DFT results

- a-InGaZnO4 (cooling rate 3 K/ps), O atom (bonded to 1 In, 1 Ga and 2 Zn; 3.09 Å from the defect) at an O vacancy holding one H (charge +1; as H on metal; the missing O was bonded to 1 Ga and 3 Zn; nearest metals Ga at 1.8 Å, Zn at 1.9 Å, Zn at 2.9 Å, Zn at 3.1 Å and Ga at 3.3 Å): r²SCAN (remark: not checked against measurements; a learned potential made the glass; includes a lasting rearrangement of the glass; without the cell's charged background, about 0.2 eV higher per unit of positive charge; with the core hole its sign may differ) O 1s binding energy shift in the initial-state approximation, relative to the O mean in the pristine film 0.37 eV, O 1s BE shift (initial state only, same atom, defective minus pristine) -0.15 eV